Computed values

Task: estimate the r2SCAN ΔSCF on r2SCAN+rVV10 geometries result for a Si atom (in Cl5Si2; bonded to 3 Cl and Si) of the adsorbed product of the step Si-H* + Si2Cl6 → Si-Si(SiCl3)Cl2* + HCl (SiCl3 = trichlorosilyl) on H-covered Si(100)-p(2×1) with all dimers doubly occupied (one H per dimer Si) (coverage 0.85 per nm²) (remark: its lab check passed, but had no case like this; the product may have lower forms).
Answer: Si 2p3/2 core ionization energy (relative to the vacuum level of the surface with no adsorbate, calibrated using one experimental peak) 107.45 eV, ΔBE(Si 2p3/2) vs. the substrate peak 3.60 eV, ΔBE_initial(Si 2p3/2) vs. substrate peak 2.36 eV and Si 2p3/2 XPS shift due to final-state effects, measured from the substrate's own peak 1.24 eV

Q: What does PBEsol ΔSCF on r2SCAN+rVV10 geometries give for a surface Si atom (bonded to 3 O, and to C of the adsorbate; 1.2 Å below the adsorbate-free surface's top heavy atom) beside reacted C2H2 (inserted into a surface Si-O bond) on amorphous SiO2 with 4.1 OH per nm² (coverage 0.69 per nm²) (remark: its lab check passed, but had no case like this; one small patch, and a learned potential made the glass; the surface is metastable, as it has a lower form; other products may be lower)?
A: The Si 2p3/2 core ionization energy (relative to the vacuum level of the surface with no adsorbate, calibrated using one experimental peak) is 108.12 eV and the ΔBE(Si 2p3/2) vs. the substrate peak is -0.47 eV.

Task: estimate the PBEsol ΔSCF on r2SCAN+rVV10 geometries result for a surface Si atom (bonded to 4 Ni and Si, and to O of the adsorbate; 0.2 Å above the adsorbate-free surface's top heavy atom) beside intact adsorbed N2O on bare NiSi(010), in the setting Pnma, whose b is the shortest axis (coverage 0.89 per nm²) (remark: its lab check passed, but had no case like this; the thin slab distorts; the surface is metastable, as it has a lower form; at best metastable, as a reacted form is lower; a bond of the surface opens).
Answer: Fermi-referenced Si 2p3/2 XPS binding energy calibrated to a single measured peak 99.95 eV and ΔBE(Si 2p3/2) vs. the substrate peak 0.18 eV

Q: What does RPBE ΔSCF on r2SCAN+rVV10 geometries give for a surface Si atom (bonded to H, 3 Co and 2 Si, and to Ge of the adsorbate; 0.1 Å below the adsorbate-free surface's top heavy atom) beside reacted GeH4 (split into GeH2 (on Co and Si) and 2 × H (on Si)) on pristine CoSi2(111) terminated by a complete Si–Co–Si triple layer (coverage 0.91 per nm²) (remark: its lab check passed, but had no case like this; other products may be lower)?
A: The Fermi-referenced Si 2p3/2 XPS binding energy calibrated to a single measured peak is 99.50 eV and the ΔBE(Si 2p3/2) vs. the substrate peak is 0.00 eV.

Task: estimate the r2SCAN ΔSCF on r2SCAN+rVV10 geometries result for a Si atom (in Cl4H2NSi2; bonded to 3 Cl and Si) of the adsorbed product of the step N-Si(SiCl3)Cl2* + NH3 → N-Si(SiCl3)Cl(NH2)* + HCl (earlier: Si2Cl6 binds at N-H and loses Cl as HCl; SiCl3 = trichlorosilyl) on β-Si3N4(0001) slab terminated by 6.0 NH2 and 6.0 NH per square nanometer of surface (coverage 0.67 per nm²) (remark: its lab check passed, but had no case like this; the product may have lower forms).
Answer: Si 2p3/2 core ionization energy (relative to the vacuum level of the surface with no adsorbate, calibrated using one experimental peak) 106.95 eV, ΔBE(Si 2p3/2) vs. the substrate peak 2.28 eV, ΔBE_initial(Si 2p3/2) vs. substrate peak 2.19 eV and Si 2p3/2 XPS shift due to final-state effects, measured from the substrate's own peak 0.09 eV

Q: What does r2SCAN ΔSCF on r2SCAN+rVV10 geometries give for a Si atom (bonded to N and 3 C; one of 2 alike) of intact adsorbed SiMe3(NHSiMe3) on clean W(110) (coverage 0.88 per nm²) (remark: its lab check passed, but had no case like this; at best metastable, as a reacted form is lower)?
A: The Fermi-referenced Si 2p3/2 XPS binding energy calibrated to a single measured peak is 101.18 eV.